{"compound": "Cd2MgS3", "space_group": "P-3m1", "system": "biaxial ε_∥ = -1%, (0001) plane", "method": "r²SCAN", "remark": "without LO-TO splitting", "highest optical phonon frequency at Γ [cm⁻¹]": 330}
{"compound": "RhCu2Al", "space_group": "F-43m", "method": "GGA-PBEsol", "remark": "without LO-TO splitting", "highest optical phonon frequency at Γ [cm⁻¹]": 306}
{"compound": "As2Ga3InP2", "space_group": "P3m1", "method": "vdW-DF2", "remark": "without LO-TO splitting", "highest optical phonon frequency at Γ [cm⁻¹]": 320}
{"compound": "Sc3InYN5", "space_group": "R3m", "method": "PET-OMAD-S (machine-learned potential)", "remark": "without LO-TO splitting", "highest optical phonon frequency at Γ [cm⁻¹]": 628}
{"compound": "Br2ClI3Rb2Zr", "space_group": "Cm", "system": "+3% [001] uniaxial strain", "method": "GGA-PBEsol", "remark": "without LO-TO splitting", "highest optical phonon frequency at Γ [cm⁻¹]": 295}
{"compound": "Al3GaO6", "space_group": "Pc", "system": "+1% [010] uniaxial strain", "method": "GGA-PBEsol", "remark": "without LO-TO splitting", "highest optical phonon frequency at Γ [cm⁻¹]": 753}
{"compound": "Mn5Si", "space_group": "Cmmm", "system": "at 4 GPa", "method": "PET-OMat-S (machine-learned potential)", "remark": "without LO-TO splitting", "highest optical phonon frequency at Γ [cm⁻¹]": 383}
{"compound": "Si7Sn3", "space_group": "I-4m2", "method": "r²SCAN", "remark": "without LO-TO splitting", "highest optical phonon frequency at Γ [cm⁻¹]": 465}